Calculated properties

DFT-PBEsol run on Au3In5Sn3Sb [#38], (001)-plane biaxial strain: +1.5%, cell clamped out of plane finished: D(E) averaged from about 0.4 eV below to about 0.4 eV above EF = 0.445 states/eV per atom, elastic strain energy = 4.493 meV atom⁻¹, average in-plane stress (tensile positive) = 1.843 GPa
AM05 run on AuPd9In2 [#65], at a pressure of 6 GPa (remark: doubtful) finished: D(E) averaged from about 0.4 eV below to about 0.4 eV above EF = 0.790 states/eV per atom